Calculated properties

Calculations on bcc Mo Σ17 (1 -5 5)/(-7 -1 1) asymmetric grain boundary (61.9°) with interstitial C (rank 20 among 64 sites, lowest MLIP energy first, solute density 0.71 nm⁻²) with DFT (PBEsol) (remark: not checked against measurements) yield an impurity segregation energy from the most stable site in the molybdenum bulk (negative if the impurity is bound) of -1.43 eV.